Calculated properties

| Compound | System | Theory | Remark | Result |
|---|---|---|---|---|
| heavily tellurium-doped AlSb (F-43m, 1.1×10²¹ dopant atoms/cm³ on 6.25% of the antimony sites) | periodic doping, neutral charge state, lattice vectors held at pristine r2SCAN+rVV10 values, SOC off | DFT-r2SCAN | not checked against measurements; the sampled k-points may miss some valleys | Fermi level referenced to the CBM in the charged, jellium-compensated undoped cell with as many conduction electrons 0.276 eV |
| I-substituted cubic ZnS (F-43m) ([I] = 1.6×10²¹ cm⁻³, 6.25% of S sites) | regularly spaced neutral dopants, constrained to the pristine r2SCAN cell, no SO coupling | LAK on r²SCAN geometries | not checked against measurements | EF − EC (rigid-band approximation, undoped host at the same electron concentration) 1.079 eV; electronic density of states at EF from the undoped band structure, rigidly filled with the same number of conduction electrons 8.2e+21 per eV per cm³ |
| S-doped InN (P63mc, 2.78% of N sites substituted, 8.9×10²⁰ cm⁻³) | regularly spaced neutral dopants, constrained to the pristine r2SCAN cell, no SO coupling | HSE06 on r²SCAN geometries | not checked against measurements | EF − EC (rigid-band approximation, undoped host at the same electron concentration) 1.563 eV; electronic density of states at EF from the undoped band structure, rigidly filled with the same number of conduction electrons 1.5e+21 per eV per cm³ |
| I-doped ZnSe (F-43m, 3.4×10²⁰ cm⁻³, 1.56% of Se sites substituted) | regularly spaced neutral dopants, constrained to the pristine r2SCAN cell, no SO coupling | LAK on r²SCAN geometries | not checked against measurements | EF − E_CBM 0.796 eV |
| Sn-doped AlAs (F-43m, 6.8×10²⁰ cm⁻³, 3.12% of Al sites substituted) | regularly spaced neutral dopants, constrained to the pristine r2SCAN cell, no SO coupling | TASK on r²SCAN geometries | not checked against measurements; dopant states pin the Fermi level, so the carrier count is an estimate | EF − E_CBM 0.101 eV |
| MgZnO₂ (Pmc21) with 3.12% of the O sites occupied by Cl (1.3×10²¹ cm⁻³) | ordered alloy, periodic array of neutral dopants, site beside 2 Mg and 2 Zn, at the undoped r2SCAN lattice, site symmetry m, no spin-orbit coupling | DFT-r2SCAN | not checked against measurements; another form is close in energy, and other methods may prefer it | EF − EC (rigid-band approximation, undoped host at the same electron concentration) 1.096 eV; electronic density of states at EF from the undoped band structure, rigidly filled with the same number of conduction electrons 2.3e+21 per eV per cm³ |
| Zn₂SnO₄ (P₄₁₂₂) doped with 1.5×10^21 cm^-3 F on O sites (3.12% substitution) | neutral dopants in a periodic supercell, site with 3 Zn and 1 Sn neighbours, lattice fixed at the undoped host's r2SCAN values, site symmetry 1, without spin-orbit coupling | LAK on r²SCAN geometries | not checked against measurements; another form is close in energy, and other methods may prefer it | Fermi level referenced to the CBM in the charged, jellium-compensated undoped cell with as many conduction electrons 1.366 eV |
| heavily carbon-doped BAs (F-43m, 1.1×10²¹ dopant atoms/cm³ on 3.12% of the boron sites) | regularly spaced neutral dopants, constrained to the pristine r2SCAN cell, no SO coupling | HSE06 on r²SCAN geometries | not checked against measurements | Fermi level referenced to the CBM in the charged, jellium-compensated undoped cell with as many conduction electrons 0.308 eV |
| α-Ga₂O₃:F (R-3c) with F_O on 2.08% of O sites, 1.3×10²¹ cm⁻³ | regularly spaced neutral dopants, constrained to the pristine r2SCAN cell, no SO coupling | DFT-r2SCAN | not checked against measurements | EF − E_CBM 1.273 eV |
| InSb (F-43m) with S on 3.12% of the Sb sites (4.5×10²⁰ cm⁻³) | periodic array of neutral dopants, at the undoped r2SCAN+rVV10 lattice, no spin-orbit coupling | HSE06 on r²SCAN geometries | not checked against measurements; the Fermi level is uncertain; the sampled k-points may miss some valleys | EF − E_CBM 1.115 eV |
| S-substituted cubic BN (F-43m) ([S] = 1.3×10²¹ cm⁻³, 1.56% of N sites) | regularly spaced neutral dopants, constrained to the pristine r2SCAN cell, no SO coupling | TASK on r²SCAN geometries | not checked against measurements | Fermi level referenced to the CBM in the charged, jellium-compensated undoped cell with as many conduction electrons 0.510 eV |
| MgZnO₂ (Pmc21) with 12.5% of the Mg sites occupied by Nb (2.6×10²¹ cm⁻³) | long-range-ordered alloy, regularly spaced neutral dopants, constrained to the pristine r2SCAN cell, no SO coupling | LAK on r²SCAN geometries | not checked against measurements | EF − E_CBM 1.526 eV |